α-quartz silica [P3₂21], vacancy–Zr defect pair (V_{O}–Zr_{Si}), spin magnetic moments of 0 and 1 μB in charge states 0 and -1, respectively | DD-r2SCAN (remark: such values missed their lab check) | FWHM at 0 K of the luminescence from electron capture by a centre of charge 0 0.60 eV | full width at half maximum of the emission band at 0 K for hole capture at charge -1 0.62 eV
zincblende indium phosphide, substitutional Cu impurity at the In site, spin magnetic moments of 2 and 1 μB in charge states 0 and -1, respectively | DD-r2SCAN (remark: such values missed their lab check) | FWHM at 0 K of the luminescence from electron capture by a centre of charge 0 0.11 eV | full width at half maximum of the emission band at 0 K for hole capture at charge -1 0.10 eV
beta-Ga2O3 [C2/m], N on O's site next to a vacancy of Ga, on the Ga site with 4 O neighbours at a mean 1.84 Å and the O site with 3 Ga neighbours at a mean 1.87 Å, net spin 1 μB at charge -1 and 0 μB at charge -2, in a metastable form at charge -2 | HSE06 (remark: one charge is never the lowest (negative U); the host also self-traps holes; such values missed their lab check) | full width at half maximum of the emission band at 0 K for hole capture at charge -2 0.51 eV
diamond cubic silicon [Fd-3m], O–N defect pair (Oᵢ–Nᵢ), spin magnetic moments of 1 and 0 μB in charge states 0 and -1, respectively | HSE06 (remark: one charge is never the lowest (negative U); such values missed their lab check) | full width at half maximum of the emission band at 0 K for hole capture at charge -1 0.14 eV
monoclinic HfO2 [P21/c], Ti on Hf's site next to interstitial N, net spin 0 μB at charge +1 and 1 μB at charge 0, in a metastable form at charge 0 | DD-r2SCAN (remark: one charge is never the lowest (negative U); the host also self-traps holes; such values missed their lab check) | full width at half maximum of the emission band at 0 K for hole capture at charge 0 0.55 eV
wurtzite gallium nitride [P6₃mc], interstitial Ta, total spin moment of 1 μB in the +2 charge state and 0 μB in the +1 charge state, with a metastable structure in the +2 charge state | DD-r2SCAN (remark: the same atoms are lower as another defect; such values missed their lab check) | FWHM at 0 K of the luminescence from electron capture by a centre of charge +2 0.32 eV | full width at half maximum of the emission band at 0 K for hole capture at charge +1 0.29 eV
zincblende silicon carbide, substitutional Mo impurity at the Si site, spin magnetic moments of 0 and 1 μB in charge states +2 and +1, respectively | r2SCAN (remark: such values missed their lab check) | FWHM at 0 K of the luminescence from electron capture by a centre of charge +2 0.38 eV
hexagonal lanthanum oxide [P-3m1], substitutional Si impurity at the La site, total spin moment of 1 μB in the 0 charge state and 0 μB in the -1 charge state, with a metastable structure in the -1 charge state | HSE06 (remark: one charge is never the lowest (negative U); depends on the cell's size; the host also self-traps holes; such values missed their lab check) | full width at half maximum of the emission band at 0 K for hole capture at charge -1 0.42 eV
hafnon (hafnium silicate), substitutional vanadium impurity at the Hf site, spin magnetic moments of 1 and 2 μB in charge states 0 and -1, respectively | HSE06 (remark: such values missed their lab check) | full width at half maximum of the emission band at 0 K for hole capture at charge -1 0.52 eV
β-Si3N4 [P63/m], Ge on Si's site next to Ge on Si's site, net spin 1 μB at charge -1 and 0 μB at charge -2, in a metastable form at charge -1 | r2SCAN (remark: it has rearranged away from the named sites; one charge is never the lowest (negative U); such values missed their lab check) | FWHM at 0 K of the luminescence from electron capture by a centre of charge -1 0.57 eV | full width at half maximum of the emission band at 0 K for hole capture at charge -2 0.47 eV
bixbyite In2O3 [Ia-3], Se on O's site, net spin 1 μB at charge +3 and 0 μB at charge +2, in a metastable form at charge +2 | DD-r2SCAN (remark: it has rearranged away from the named sites; one charge is never the lowest (negative U); such values missed their lab check) | FWHM at 0 K of the luminescence from electron capture by a centre of charge +3 0.45 eV
IGZO (InGaZnO₄) [P2/m], vacancy–Mg defect pair (V_{Zn}–Mg_{Zn}), cation-ordered structure, total magnetic moment 1 μB for q = -1 and 0 μB for q = -2 | HISS (remark: one charge is never the lowest (negative U); such values missed their lab check) | FWHM at 0 K of the luminescence from electron capture by a centre of charge -1 0.51 eV
B1 magnesium oxide, substitutional Ti impurity at the Mg site, spin magnetic moments of 0 and 1 μB in charge states +2 and +1, respectively | r2SCAN (remark: such values missed their lab check) | full width at half maximum of the emission band at 0 K for hole capture at charge +1 0.71 eV
α-Al2O3 [R-3c], interstitial W, net spin 0 μB at charge +6 and 1 μB at charge +5, in a metastable form at charge +5 | HISS (remark: the same atoms are lower as another defect; one charge is never the lowest (negative U); an unsure charge correction; such values missed their lab check) | FWHM at 0 K of the luminescence from electron capture by a centre of charge +6 0.78 eV
rutile germanium dioxide, substitutional Os impurity at the Ge site, spin magnetic moments of 2 and 1 μB in charge states 0 and -1, respectively | DD-r2SCAN (remark: such values missed their lab check) | full width at half maximum of the emission band at 0 K for hole capture at charge -1 0.60 eV
cubic diamond (carbon), substitutional Pt, spin magnetic moments of 3 and 2 μB in charge states -1 and -2, respectively | HSE06 (remark: such values missed their lab check) | full width at half maximum of the emission band at 0 K for hole capture at charge -2 0.18 eV
w-aluminum nitride, substitutional Sb impurity at the N site, spin magnetic moments of 2 and 1 μB in charge states +2 and +1, respectively | HISS (remark: the spin is unsure; such values missed their lab check) | FWHM at 0 K of the luminescence from electron capture by a centre of charge +2 0.53 eV | full width at half maximum of the emission band at 0 K for hole capture at charge +1 0.50 eV
ordered Hf₀.₅Zr₀.₅O₂ [Pc], H–W defect pair (Hᵢ–W_{Hf}), total spin moment of 2 μB in the -1 charge state and 1 μB in the -2 charge state, with a metastable structure in the -2 charge state | HSE06 (remark: the host also self-traps holes; such values missed their lab check) | full width at half maximum of the emission band at 0 K for hole capture at charge -2 0.47 eV
zincblende boron nitride, interstitial H, spin magnetic moments of 0 and 1 μB in charge states +1 and 0, respectively | r2SCAN (remark: such values missed their lab check) | full width at half maximum of the emission band at 0 K for hole capture at charge 0 0.57 eV
tungstenite (tungsten disulfide) [P6₃/mmc], substitutional N impurity at the S site, spin magnetic moments of 1 and 0 μB in charge states 0 and -1, respectively | HSE06 (remark: such values missed their lab check) | FWHM at 0 K of the luminescence from electron capture by a centre of charge 0 0.06 eV | full width at half maximum of the emission band at 0 K for hole capture at charge -1 0.05 eV
monoclinic zirconia, substitutional Pb impurity at the Zr site, spin magnetic moments of 0 and 1 μB in charge states 0 and -1, respectively | DD-r2SCAN (remark: one charge is never the lowest (negative U); such values missed their lab check) | FWHM at 0 K of the luminescence from electron capture by a centre of charge 0 0.62 eV
C-type yttrium oxide, substitutional Al impurity at the Y site, 6-fold O-coordinated Y site, mean distance 2.28 Å, total magnetic moment 1 μB for q = +1 and 0 μB for q = 0 | DD-r2SCAN (remark: such values missed their lab check) | FWHM at 0 K of the luminescence from electron capture by a centre of charge +1 0.58 eV
2H-MoS2 [P63/mmc], interstitial H, net spin 1 μB at charge 0 and 0 μB at charge -1 | r2SCAN (remark: such values missed their lab check) | full width at half maximum of the emission band at 0 K for hole capture at charge -1 0.10 eV
tetragonal SrTiO3 [I4/mcm], Au on Ti's site, net spin 0 μB at charge -1 and 1 μB at charge -2 | DD-r2SCAN (remark: one charge is never the lowest (negative U); depends on the cell's size; may include a distortion of the host itself; such values missed their lab check) | full width at half maximum of the emission band at 0 K for hole capture at charge -2 0.61 eV